optB86b-vdW run on HfSbTe4 [C2/m], sheet, 1 layer finished: work function = 5.4 eV
r²SCAN run on HfNb3In2 [P1, No. 1] finished: density of states within about 0.4 eV of the Fermi level = 0.727 states/eV per atom, shear modulus (Hill average) = 43.00 GPa, Young's modulus (Hill average) = 116.8 GPa, Poisson's ratio (Hill average) = 0.358, longitudinal speed of sound in a polycrystal = 4.481 km/s, transverse speed of sound in a polycrystal = 2.110 km/s
GGA-PBEsol run on hexagonal delafossite ScCuO2, substitutional cerium impurity at the scandium site (Ce_Sc), 1 out of 8 finished: computed widest gap near the Fermi level = 2.141 eV, computed gap between filled and empty levels = 0.028 eV; vs experiment: undoped ScCuO2 (phase not stated): optical gap = 3.3 eV
SevenNet-0 (machine-learned potential) run on YAuSi [P-6m2, No. 187] finished: formation energy = -0.8 eV per atom
r²SCAN run on (010)-oriented HgZn2O3 surface [Fdd2, No. 43], 5.1 Å thick layer finished: electron affinity = 3.9 eV
optB88-vdW run on CaCu2O2 [I41/amd, No. 141], substitutional cobalt impurity at the copper site (Co_Cu), x_Co = 12.5% finished: net spin moment of the cell = 2 μB, largest spin moment on one atom = 1.726 μB
HSE12 run on (11-20)-oriented RbKZn2P2 surface [P-3m1, No. 164], 6.1 Å thick layer finished: ionization energy = 4.4 eV
r²SCAN run on Ag5Al3 [R3m, No. 160] (remark: doubtful) finished: density of states within about 0.4 eV of the Fermi level = 0.264 states/eV per atom